crystal	system	method	remark	result
Ir on Pt's site beside a vacancy of Se in free-standing monolayer 1T-PtSe2	-	dielectric-dependent range-separated hybrid r²SCAN	such values missed their lab check	transition level above valence band (+1/0) 0.49 eV; transition level below conduction band (+1/0) 1.98 eV; transition level relative to the vacuum level (+1/0) -5.95 eV; transition level above valence band (0/-1) 1.45 eV; transition level below conduction band (0/-1) 1.02 eV; transition level relative to the vacuum level (0/-1) -4.99 eV
gas-phase protolysis WH2Cp2 + HCOOH → WH(HCOO)Cp2 + H2	-	PW6B95-D3(BJ)//ωB97X-D3(BJ)	the same calculation in ωB97M-V missed its lab check on activation energies	activation enthalpy at 298 K (from separated reactants, singlet path) 138.6 kJ/mol
amorphous In-Ga-Zn-O (In:Ga:Zn = 10:1:1)	O atom (bonded to 2 In and 1 Ga; 3.95 Å from the defect) at interstitial H (charge -1; as H on metal; nearest metals In at 1.7 Å, In at 2.2 Å, Zn at 2.3 Å, Zn at 3.4 Å and In at 3.5 Å)	r2SCAN	such values missed their lab check; a learned potential made the glass; usually not the lowest form at this charge; includes a lasting rearrangement of the glass	quadrupole coupling C_Q of ¹⁷O 3.58 MHz; field-gradient asymmetry η 0.63
isolated He atom on a free-standing pristine graphene sheet	-	r²SCAN+rVV10	-	zero-point correction to the energy relative to the free gas (at the transition state for passing through) 0.241 eV